Simulation summary

* Co$_{3}$TiTa$_{2}$Te$_{6}$ (space group P31m): r²SCAN+rVV10 magnetic moment per atom 0.00 μ_B/atom
* ZnBeSe$_{2}$ (space group I$\bar{4}$2d): DFT-HSE06 magnetic moment per atom 0.00 μ_B/atom
* Th$_{2}$TiN$_{4}$ (space group Cmce): DFT-r2SCAN magnetic moment per atom 0.00 μ_B/atom
* Mg$_{2}$ZnBeTe$_{4}$ (space group Cm): r²SCAN+rVV10 magnetic moment per atom 0.00 μ_B/atom
* Sn$_{2}$Te$_{2}$Se (space group R$\bar{3}$m): DFT-r2SCAN magnetic moment per atom 0.00 μ_B/atom
* Er$_{5}$TlGa$_{2}$ (space group I4/mcm): DFT-r2SCAN (remark: 4f moments left out) magnetic moment per atom 0.00 μ_B/atom
* 3R-tantalum disulfide: vdW-DF3-opt2 magnetic moment per atom 0.00 μ_B/atom
* Ag$_{2}$CdSiSe$_{3}$S (space group Cm): HSEsol magnetic moment per atom 0.00 μ_B/atom
* InAl$_{3}$BN$_{5}$ (space group P2$_{1}$): DFT-HSE06 magnetic moment per atom 0.00 μ_B/atom
* Sc$_{9}$Bi$_{5}$O$_{5}$ (space group P$\bar{1}$): r²SCAN+rVV10 magnetic moment per atom 0.00 μ_B/atom
* K$_{3}$CuO$_{2}$ (space group P4$_{1}$2$_{1}$2): DFT-r2SCAN magnetic moment per atom 0.00 μ_B/atom
* NaBe$_{6}$Sc$_{4}$Si$_{12}$O$_{36}$ (space group P6/m): DFT-r2SCAN (remark: the magnetic order is undecided) magnetic moment per atom 0.02 μ_B/atom
* Cu$_{2}$CdO$_{4}$ (space group P2/c): DFT-r2SCAN magnetic moment per atom 0.00 μ_B/atom
* Bi$_{2}$Hf$_{4}$N$_{3}$ (space group P$\bar{3}$m1): DFT-r2SCAN magnetic moment per atom 0.00 μ_B/atom
* Ti$_{2}$Ga$_{5}$Ge (space group P4/nmm): DFT-r2SCAN magnetic moment per atom 0.00 μ_B/atom
* Sn$_{3}$Nb$_{4}$O$_{16}$ (space group C2/m): DFT-HSE06 magnetic moment per atom 0.00 μ_B/atom